Calculated properties

## Zn-doped (112̄2)[11̄00] symmetric tilt GB in hcp Ru, replacing Ru at the most compressed boundary site, coverage of one solute atom per 0.95 nm²
r2SCAN results
remark: this method missed its lab check
segregation energy ΔE_seg from a bulk Ru substitutional site (negative if bound): -0.18 eV